r2SCAN meta-GGA gives rhombohedral CsKBr2 (R-3m, rhombohedral) a calculated smallest direct gap of 4.896 eV.
PBE0 gives AlInSbBi (Pmm2) (-2.4% biaxial strain in the (010) plane) (remark: doubtful: the run may have ended in a false, metastable or unconverged electronic or spin state) a calculated smallest direct gap of 0.335 eV.
DFT-LDA predicts that 3R-MoS2 (+2% uniaxial strain along [1-100]) has a calculated smallest direct gap of 1.737 eV.
r2SCAN meta-GGA gives monoclinic HgMoO4 (C2/c, monoclinic) (+2.4% uniaxial strain along [100], other dimensions held) a calculated smallest direct gap of 2.703 eV.